Computed values

We ran RPBE//rev-vdW-DF2 on the reaction SiHCl3* → SiHCl2* + Cl* on Co/Si-terminated CoSi(100) precovered with 0.6 iPr-dad per nm² (1.56 nm² cell, iPr-dad: 1,4-diisopropyl-1,4-diazabutadiene) (remark: not checked against measurements) and found that its Δ_rE for separately adsorbed species is -0.01 eV. We ran DD-r2SCAN + one-dimensional multiphonon theory with HSE06 coupling on F in an interstitial position complexed with a N atom occupying an O lattice site (F_i–N_O) in quartz (SiO2) (P3221, trigonal) (N↑ − N↓ equivalent to 1 μB at q = +1 and 0 μB at q = 0) (remark: such values missed their lab check badly, and real capture can be far faster) and found that its direct MPE hole capture cross section at room temperature (initial charge 0) is 5.4e-20 cm². When the O self-interstitial complexed with a Ti atom occupying a Ga lattice site (O_i–Ti_Ga) in monoclinic Ga2O3 (charge 0, spin 1/2, on the Ga site with 6 O at a mean 2.00 Å, about C1 symmetry, nucleus: O with 1 Ti at 1.93 Å, 1 O at 1.97 Å and 1 Ga at 2.01 Å, part of the defect and with the most spin) is calculated with DD-PBE0 on HSE06 geometries (remark: this charge is never the stable one), the ¹⁷O Fermi contact term is -35.2 MHz, the anisotropic ¹⁷O hyperfine coupling constant b (A∥ = a + 2b) is -104 MHz, the ¹⁷O nuclear quadrupole coupling e²Qq/h is -7.95 MHz and the Voronoi spin population of the atom is 0.621 electrons. When Y_Ga substitutional defect at the 180° DW on (11-20) in wz-GaN (one defect of charge 0 per 114 Å² of armchair inversion boundary) is calculated with LDA on r2SCAN+rVV10 geometries (remark: not checked against measurements), the E_b to the domain wall (positive if attractive) is 0.144 eV and the magnitude of ΔE between the domains on either side of the wall is 0.000 eV.